We ran ωB97M-V/SMD//B3LYP-D4 with no outer waters on aqueous [Ge(C6H5O7)]⁻ (distorted trigonal pyramidal, singlet, ligand bound by 1 alcohol O and 2 carboxyl O, protonated at carboxyl O; ligand, in any protonation state: citrate) and found that its WBI for Ge–O (ligand alcohol donor) is 0.64, its lowest Ge–O(carboxyl) Wiberg bond index is 0.53 and its max WBI(Ge–O_carboxyl) is 0.54.